DFT results

HSE06 run on Ga2Ti6C (space group #189), neutral H_i defect, 27-atom cell, from the pure elements (remark: doubtful: it includes the strain energy of another functional's geometry) finished: formation energy E_f = -0.73 eV
LAK run on SnGe11 (space group #115), neutral Va_Ge defect (site 4 of 6), 24-atom cell, Ge-rich (remark: doubtful: it includes the strain energy of another functional's geometry) finished: formation energy E_f = 2.63 eV
HSE06 run on Zn2RhTi3 (space group #99), neutral Va_Ti defect (next to 9 Ti and 5 Zn), 24-atom cell, from the pure elements (remark: doubtful: it includes the strain energy of another functional's geometry) finished: formation energy E_f = 3.03 eV
PBEsol run on Cs5H4Br (space group C2/m), neutral Cs vacancy (next to 6 H), 30-atom cell, from the pure elements finished: formation energy E_f = 2.64 eV
PBEsol run on Y2LaMg9 (space group #12), neutral Mg_Y defect, 36-atom cell, from the pure elements finished: formation energy E_f = 0.30 eV
PET-MAD-S 1.6 (machine-learned potential) run on SrSi2 (space group R-3m), neutral Si vacancy (site 1 of 2), 24-atom cell, Si-rich finished: formation energy E_f = 2.50 eV
r²SCAN+SOC run on AlMo2WN4 (space group #156), neutral Va_N defect (next to 1 Mo and 3 W), 32-atom cell, from the pure elements (remark: doubtful: it includes the strain energy of another functional's geometry) finished: formation energy E_f = 1.15 eV
r²SCAN+SOC run on CuAuRh2Mg4 (space group #166), neutral Va_Cu defect, 32-atom cell, from the pure elements (remark: doubtful: it includes the strain energy of another functional's geometry) finished: formation energy E_f = 0.51 eV
r2SCAN run on Al2Au4Mn (space group #139), neutral Va_Al defect, 28-atom cell, from the pure elements (remark: doubtful: it includes the strain energy of another functional's geometry) finished: formation energy E_f = 1.21 eV
vdW-DF2 run on Mo5Ta3 (space group #65), neutral Mo_Ta defect (site 2 of 2), 32-atom cell, Mo-rich (remark: doubtful: it includes the strain energy of another functional's geometry) finished: formation energy E_f = -0.15 eV
BEEF-vdW run on PdSr2Ba2 (space group #123), neutral N_i defect, 30-atom cell, from the pure elements (remark: doubtful: it includes the strain energy of another functional's geometry) finished: formation energy E_f = -1.14 eV
PET-OMat-S (machine-learned potential) run on CdYb2S4 (space group #141), neutral Va_Cd defect, 28-atom cell, from the pure elements finished: formation energy E_f = 3.58 eV